Computed values

α-cristobalite SiO2(101) with 4.9 single silanols per nm², band of the symmetric C-H stretch of CH3 bonded to Al (2 modes per cell) at the reacting site after the step O-SiMe3* + AlMe3 → O-AlMe2* + SiMe4 (earlier: SiMe3(NMe2) binds at O-H and loses NMe2 as HNMe2), 1.6 nm² cell; rev-vdW-DF2 (remark: the product may have lower forms); average bond length for the stretching mode: 1.106 Å